First-principles data

Within DFT-PBEsol, GdIn3 (Pm-3m) is found to have a bulk modulus of 61 GPa.